Simulation summary

Au₅Sn in No. 155, antimony incorporated on the gold sublattice (Sb_Au) (next to 9 Au and 3 Sn), 1 out of 20
functional: r2SCAN
remark: doubtful: it relaxed to a cell whose proportions differ from the given one's by over 8%
DOS within ~0.4 eV of EF: 0.289 states/eV per atom